* Ti6TaIn (R-3m): r²SCAN interband ε2 (3 eV) 17, interband ε2 (5 eV) 8.1
* gallium(III) arsenate (#109): r²SCAN distance to the next valence band 0.48 eV
* Hf2Al3 (Fdd2): r²SCAN states at the Fermi level 0.45 per eV per atom
* Ge3La2Ni (#69): r²SCAN reflectance (450 nm) 43 %, reflectance (550 nm) 48 %, reflectance (633 nm) 48 %, reflectance (650 nm) 48 %
* GdGeNi (#62): r²SCAN bulk modulus 105 GPa
* C12H8BrClN2O4 (#2): HSE06 theoretical band gap 3.24 eV
* H6Ni2Pa (#191): r²SCAN nearest neighbours (Ni–H) 1.64 Å, nearest neighbours (Pa–H) 2.40 Å
* CrNiPt2 (#139): r²SCAN interband ε2 (0.5 eV) 108, interband ε2 (0.75 eV) 64, interband ε2 (1 eV) 47, interband ε2 (1.25 eV) 32, interband ε2 (1.5 eV) 25, interband ε2 (2 eV) 20
* La2Pt4ScZn3 (#115): r²SCAN quadrupole coupling size (Sc) 4.94 MHz, highest NQR line (Sc) 1.06 MHz
* BaLaMnO4 (Pnma): r²SCAN+U energy above hull 0.0 meV/atom, density 6.38 g/cm³
* Ba3Mn2O6 (#139): HSE06 theoretical least direct gap 0.62 eV
* Rh3Sc2Ti (#65): r²SCAN mean Bader charge (Sc) 1.57 e, mean Bader charge (Ti) 1.48 e, mean Bader charge (Rh) -1.54 e
* C2GaGeZr4 (#187): r²SCAN (remark: metallic, and in good metals electrons carry most of the heat) electronic thermal conductivity by Wiedemann Franz at 300 K (PBEsol) 29 W/(m K), bulk over shear modulus 1.52, longitudinal sound speed 6.42 km/s, transverse sound speed 3.80 km/s, mean sound speed 4.21 km/s, Debye temperature 490 K, minimum lattice thermal conductivity 1.2 W/(m K)
* CoY8Zn2 (#12): r²SCAN elastic constant (C46) 2.7 GPa
* Hf4MnCuP2 (Pm): r²SCAN nearest neighbours (Cu–P) 2.32 Å, nearest neighbours (Mn–P) 2.35 Å, nearest neighbours (Hf–P) 2.67 Å
* TaNb3Ni2 (Fmm2): r²SCAN field gradient Vzz (Ta) -11.3 ×10²¹ V/m², field gradient's asymmetry (Ta) 0.64, quadrupole coupling size (Ta) 864 MHz, highest NQR line (Ta) 177 MHz, field gradient Vzz (Ni) 2.32 ×10²¹ V/m², field gradient's asymmetry (Ni) 0.05